With rev-vdW-DF2, we obtain for a parallel bilayer of CdCl2 on GaSe midway between AbbA BcA and AbbA CaB stacking (sites lettered from the bottom, anions in capitals, strained to a common lattice) (remark: not checked against measurements; sensitive to the choice of valence shells) an E_rel vs. AbbA BcA stacking of 12.29 meV per unit cell and an interlayer spacing d (between the facing atomic planes) of 3.232 Å.